Computed values

## Rb2ThCl4IBr [Cm]
r²SCAN results
remark: doubtful
average electron effective mass: 9.08 mₑ

## ordered In0.5Ga0.5P0.75Sb0.25 [Cmm2]
HSE results
average electron effective mass: 0.09 mₑ

## AgAl2S3I [Cm]
DFT-LDA results
average electron effective mass: 0.23 mₑ

## Cd6SeTe5 [R3]
r²SCAN results
average electron effective mass: 0.09 mₑ

## ordered K0.5Na0.5CuTe0.5Se0.5 [C2/m]
r²SCAN results
average electron effective mass: 0.13 mₑ

## ordered Sn0.5Ge0.5Se0.5Te0.5 [P2_1/m]
r2SCAN+rVV10 results
average electron effective mass: 0.22 mₑ

## AlSiO3 [P-31m]
r²SCAN results
average electron effective mass: 1.12 mₑ

## BaAu2SiSe4 [I222]
GGA-PBEsol results
average electron effective mass: 0.25 mₑ

## ordered In0.6Ga0.4P [R3m]
GGA-PBEsol results
average electron effective mass: 0.07 mₑ

## ordered SrHf0.5Zr0.5O3 [Cm]
r²SCAN results
average electron effective mass: 0.49 mₑ

## LiZnP [P4/nmm]
r²SCAN results
average electron effective mass: 0.44 mₑ

## PtGeS2Se [C2/m]
HSE results
average electron effective mass: 0.40 mₑ

## InGaS2 [C2/c]
WC results
average electron effective mass: 0.30 mₑ

## Ba2SrS3 [P-3m1]
DFT-LDA results
average electron effective mass: 0.38 mₑ

## Ag2CdGeS2TeSe [P1]
r²SCAN results
average electron effective mass: 0.11 mₑ

## ordered Zn0.4Cd0.6Te [I-4m2]
TASK results
average electron effective mass: 0.14 mₑ